Calculated properties

| Formula | Case | Method | Remark | Result |
|---|---|---|---|---|
| reaction MoHCp(CO)3* → MoCp(CO)3* + H* on Mo(110) precovered with 9.1 CO per nm² | 1.75 nm² cell | RPBE//rev-vdW-DF2 | - | activation energy from the adsorbed reactant 0.06 eV; transition-state destabilisation relative to the clean surface, both energies referenced to the gas (positive = less stable) 2.35 eV |
| reaction Ir(MeCp)(cod)* → Ir(cod)* + (MeCp)* on Ir(111) precovered with 5.0 O per nm² | 1.61 nm² cell, cod: 1,5-cyclooctadiene | optB88-vdW//rev-vdW-DF2 | the same calculation in rev-vdW-DF2 missed its lab check on clean surfaces' barriers; the barrier may be too high, as the path starts above the reactants' lowest state; the saddle is mainly another motion than the bond's breaking | activation energy from the adsorbed reactant 1.14 eV |